amorphous In-Zn-O with In:Zn = 1:5, Zn atom (bonded to 4 O; 3.60 Å from the defect) at an O vacancy holding one H (charge -1; as H on metal; the missing O was bonded to 4 Zn; nearest metals Zn at 1.8 Å, Zn at 1.9 Å, Zn at 2.2 Å, Zn at 2.8 Å and Zn at 3.4 Å); LAK on r2SCAN geometries (remark: such values missed their lab check; a learned potential made the glass; it may ionize in a larger cell; metals trap two of the electrons, and in HSE06 such forms are almost never as stable as charge +1); ⁶⁷Zn C_Q 22.0 MHz
amorphous Ga-Zn oxide (Ga:Zn = 5:1), Ga atom (bonded to 4 O; 3.77 Å from the defect) at an O vacancy holding one H (charge -1; as H on metal; the missing O was bonded to 2 Ga and 2 Zn; nearest metals Ga at 1.4 Å, Ga at 1.7 Å, Ga at 2.1 Å, Ga at 3.0 Å and Ga at 3.6 Å); DFT (r2SCAN) (remark: not checked against measurements; a learned potential made the glass; metals trap two of the electrons, and in HSE06 such forms are almost never as stable as charge +1; without the cell's charged background, about 0.2 eV higher per unit of positive charge; with the core hole its sign may differ); initial-state Ga 1s core-level binding energy shift relative to the Ga average in the defect-free film -0.24 eV; defect-induced initial-state shift in the Ga 1s binding energy of the same atom 0.14 eV
iPrCpH adsorbed on hydroxylated α-Al2O3(0001), with 15.3 bridging OH per nm², coverage 0.73 per nm², intact; r2SCAN+rVV10; surface distortion energy 0.05 eV; E(adsorbate in adsorbed geometry) − E(relaxed free adsorbate) 0.01 eV; ΔE$_{int}$ of the deformed adsorbate and slab -0.85 eV; nonlocal dispersion contribution to the adsorption energy -0.44 eV
O vacancy filled by one H in amorphous In-Ga-Zn oxide, In:Ga:Zn atomic ratio 10:1:1, mean over 3 sites with 2 In + 1 Ga around the site; hybrid DFT (HSE06) (remark: a learned potential made the glass; not checked against measurements; leaves out levels buried in the valence band; some of its traps are shallow in r2SCAN, and may ionise in a larger cell); filled Kohn-Sham defect level relative to the conduction band minimum, charge -1 -0.61 eV
amorphous SiOCN with 11 at.% H (Si$_{40}$O$_{40}$N$_{18}$C$_{10}$H$_{14}$ model), one CO molecule, at one cell's lowest site, centred 3.05 Å from the nearest atom of the undisturbed glass, closest contact C to H 2.34 Å, at rest; r2SCAN+rVV10 (remark: the glass is a bond-switching model; for the intact gas, which may also react with the glass); harmonic wavenumber ν̃ of the highest-frequency guest mode in a rigid glass matrix 2200 1/cm; harmonic vibrational frequency of the guest's 2nd highest mode with the glass atoms frozen 120 1/cm; 3rd highest harmonic frequency of the guest (host atoms fixed) 100 1/cm; 4th highest harmonic normal-mode frequency of the gas species with the glass network fixed 80 1/cm; 5th highest harmonic normal-mode frequency of the gas species with the glass network fixed 60 1/cm
Ru(ads) on the CsCl-type RuAl(110) surface (Al/Ru termination), ideal cut; RPBE (remark: the same calculation in r2SCAN missed its lab check on pure metals' adatoms; its lowest form is Ru on Al's site plus Al adatom; uses lower magnetic states in which it wasn't relaxed); hopping barrier along [001] 0.90 eV; Arrhenius activation energy for diffusion (formation + migration) in direction [001], stoichiometric material at 300 °C 2.17 eV; energy barrier for migration parallel to [001] from the lowest metastable minimum on the path 0.80 eV; migration barrier across [001] 0.90 eV; ΔE$_f$ + ΔE$_m$ for diffusive transport perpendicular to [001], stoichiometric crystal at 300 °C 2.17 eV; E$_m$ across [001] (from the lowest metastable state on the path) 0.80 eV
beta-Ga2O3 in C2/m, Si migration by the vacancy mechanism, path: the lowest for long-range travel within one plane, on Ga's site, paired with a vacancy of Ga, charge -2; DFT (r2SCAN) (remark: depends on the cell's size; a rival form or path lies close; not checked against measurements); activation volume for migration (positive when the barrier increases with pressure) 3.4 Å^3; slope of migration energy vs. tensile biaxial strain in the (001) plane -134 meV/%; strain sensitivity of the diffusion (migration) barrier, ∂E$_m$/∂ε, uniaxial stress along [100], tension positive 19 meV/%
zinc-blende silicon carbide, Au in an interstitial position, charge +1, no free-carrier scattering; r2SCAN + T-matrix and Boltzmann transport (remark: this method missed its lab check on dopants that give free carriers; the defect's scattering is probably a little low); critical defect concentration for a 10% drop in κ$_L$ at 300 K 1.6e+18 cm^-3; critical defect concentration for a 50% drop in κ$_L$ at 300 K 2.5e+19 cm^-3
intermediate of the gas-phase reaction Si(CH3)2(N(CH3)2)2 + Si(NH2)4 → Si(CH3)2(NH2)(N(CH3)2) + Si(NH2)3(N(CH3)2), singlet, with both the old and the new bonds; second reactant: a molecular model of an amino group; surface modeled: silicon nitride; PW6B95-D3(BJ)//ωB97X-D3(BJ) (remark: not checked against measurements); enthalpy relative to the separated reactants at 298 K 94.3 kJ/mol
L10 TiAl(111) with one adsorbed F atom per cell, 111 Å² surface cell; PBEsol + Boltzmann transport (remark: the same calculation in r2SCAN missed its lab check on pure metals); surface diffuseness 1 − p (0 = fully specular) 0.872; surface-scattering contribution to the resistivity–thickness product per surface, thick-film limit, averaged over current directions 15.49 μΩ cm nm; resistivity size-effect coefficient per surface, Δρ × t, thick-film limit, transport along [1$\bar{1}$0] 12.41 μΩ cm nm; resistivity size-effect coefficient per surface, Δρ × t, thick-film limit, transport along [11$\bar{2}$] 18.57 μΩ cm nm; diffuse electron scattering cross section per defect 3.1 Å²; Δ(ρt)/n$_d$ with n$_d$ in nm⁻² (clean surface as reference) 0.54 μΩ cm nm
InGaZnO$_4$ (amorphous, quench rate = 270 K/ps), Ga atom (bonded to 5 O at 1.81 to 2.14 Å), defect-free, quenched sample 5; LAK on r2SCAN geometries (remark: such values missed their lab check; a learned potential made the glass); ⁷¹Ga quadrupole coupling constant (C_Q) -24.7 MHz
polar orthorhombic (Pca21) Hf0.25Zr0.75O2 with uncompensated vacancies on 3.12% of the O sites, stress-free, one quasi-random Zr24Hf8O62 cell; DFT-LDA (remark: not checked against measurements); polycrystalline bulk modulus in the Hill approximation 215 GPa; shear modulus (Voigt–Reuss–Hill average) 108 GPa